Calculated properties

* HfO2/SiO2 on Si0.75Ge0.25(001) strained to Si, added Al atom (bonded to 1 O at 1.70 Å, 1 Si at 2.37 Å and 1 Ge at 2.39 Å; 0.7 Å into the Si0.75Ge0.25 from the Si0.75Ge0.25/SiO2 interface at the channel's upper face) at a Si dangling bond (backed by one Ge, one O and one Si) with Al in place of the Si (charge 0; 0.7 Å into the Si0.75Ge0.25 from the Si0.75Ge0.25/SiO2 interface at the channel's upper face) in a stack: r2SCAN ΔSCF on HSE06 geometries (remark: atoms' shifts narrowly missed their lab check; one small model of the interface; the alloy is an ordered stand-in) Al 2p line position on the binding-energy scale (Si0.75Ge0.25 VBM at zero, calibrated to one measured line) 73.58 eV
* Ti3AlC(001)/a-HfO2/Ti3AlC(001) MIM structure, Al atom (bonded to 8 Ti at 2.69 to 3.12 Å, 1 Hf at 2.79 Å and 1 La at 3.18 Å; bonded to the added La; in the electrode's outer plane) at La on Hf's site (2.7 Å into the amorphous HfO2 from the electrode's outer plane) in a stack: r2SCAN ΔSCF (remark: atoms' shifts narrowly missed their lab check; one small model of the interface; the stack's own moments are left out) Al 2p BE (vs. EF, calibrated to one measured line) 71.57 eV
* W(110)/a-SiO2/W(110) MIM structure with 1.8 added oxygen atoms per nm², added Al atom (bonded to 4 O at 1.72 to 1.83 Å; 3.0 Å into the amorphous SiO2 from the electrode's outer plane) at Al on Si's site (3.0 Å into the amorphous SiO2 from the electrode's outer plane) in a stack: r2SCAN ΔSCF (remark: atoms' shifts narrowly missed their lab check; one small model of the interface; the stack has a lower, rebuilt form; includes a wider rearrangement of the stack; the oxide's binding energies are probably too high) Al 2p BE (vs. EF, calibrated to one measured line) 74.94 eV
* W(110)/a-Al2O3/W(110) MIM structure with 6.2 added oxygen atoms per nm², Al atom (bonded to 4 O at 1.75 to 1.91 Å and 1 F at 1.81 Å; bonded to the added F; 3.0 Å into the amorphous Al2O3 from the electrode's outer plane) at F on O's site (1.8 Å into the amorphous Al2O3 from the electrode's outer plane) in a stack: LAK ΔSCF on r2SCAN geometries (remark: atoms' shifts narrowly missed their lab check; one small model of the interface; the stack has a lower, rebuilt form; includes a wider rearrangement of the stack; atoms move off their sites; the oxide's binding energies are probably too high) Al 2p BE (vs. EF, calibrated to one measured line) 75.08 eV
* amorphous Al2O3 capacitor with TiN(001) electrodes and 5.2 excess O atoms per nm², added Al atom (bonded to 6 O at 1.89 to 2.11 Å; 2.1 Å into the amorphous Al2O3 from the electrode's outer plane) at Al on N's site (2.1 Å into the amorphous Al2O3 from the electrode's outer plane) in a stack: LAK ΔSCF on r2SCAN geometries (remark: atoms' shifts narrowly missed their lab check; one small model of the interface; the stack has a lower, rebuilt form; includes a wider rearrangement of the stack; atoms move off their sites; the oxide's binding energies are probably too high) Al 2p BE (vs. EF, calibrated to one measured line) 75.68 eV
* a-Al2O3 with Mo(110) top and bottom electrodes, Al atom (bonded to 5 O at 1.79 to 2.04 Å; 4.8 Å into the amorphous Al2O3 from the electrode's outer plane) in a stack: LAK ΔSCF on r2SCAN geometries (remark: atoms' shifts narrowly missed their lab check; one small model of the interface; the stack has a lower, rebuilt form; the oxide's binding energies are probably too high) Al 2p BE (vs. EF, calibrated to one measured line) 75.22 eV
* amorphous HfO2 on amorphous In3GaZn2O8, added Al atom (bonded to 5 O at 1.81 to 2.00 Å; 1.3 Å into the amorphous In3GaZn2O8 from the interface) at Al on In's site with added H (charge +1; 0.6 Å into the amorphous In3GaZn2O8 from the interface) in a stack: r2SCAN ΔSCF on HSE06 geometries (remark: atoms' shifts narrowly missed their lab check; one small model of the interface) XPS binding energy of Al 2p from the valence-band edge of amorphous In3GaZn2O8, with single-line calibration to experiment 72.42 eV